Compound & System & Method & Remark & Result \\
\hline
SiO2 on 4H-SiC(1-100) & Si atom (bonded to 4 O at 1.58 to 1.80 Å; 2.6 Å from the defect's centre; 3.8 Å into the amorphous SiO2 from the interface) at an O vacancy (charge +2; 5.4 Å into the amorphous SiO2 from the interface) in a stack & PBEsol ΔSCF on HSE06 geometries & atoms' shifts narrowly missed their lab check; one small model of the interface; a final state kept from drawing electrons into an empty level; the frozen core made Si's shifts 12% too large in test molecules; includes this model's interface dipole & core-level Si 2p binding-energy shift (relative to the mean line inside the 4H-SiC without the defect) 4.57 eV; initial-state part of the Si 2p shift (relative to the mean line inside the 4H-SiC without the defect) 3.23 eV; final-state (screening) part of the Si 2p shift (relative to the mean line inside the 4H-SiC without the defect) 1.34 eV \\
SiO2 on Si(001) under 1.5% biaxial compression & Si atom (bonded to 1 O at 1.62 Å and 3 Si at 2.30 to 2.31 Å; bonded to the added O; 7.4 Å into the Si from the interface) at interstitial O (charge 0; 8.1 Å into the Si from the interface) in a stack & r²SCAN ΔSCF on HSE06 geometries & atoms' shifts narrowly missed their lab check; one small model of the interface; the frozen core made Si's shifts 12% too large in test molecules & core-level Si 2p binding-energy shift (relative to the same atom without the defect) 0.55 eV \\
amorphous HfO2 on amorphous SiO2 & Si atom (bonded to 3 O at 1.67 to 1.71 Å; 2.2 Å from the defect's centre; 0.9 Å into the amorphous SiO2 from the interface) at an O vacancy with added 2 H (charge -2; 1.1 Å into the amorphous HfO2 from the interface) in a stack & r²SCAN ΔSCF on HSE06 geometries & atoms' shifts narrowly missed their lab check; one small model of the interface; the frozen core made Si's shifts 12% too large in test molecules & core-level Si 2p binding-energy shift (relative to the mean line inside the amorphous SiO2 without the defect) -2.33 eV \\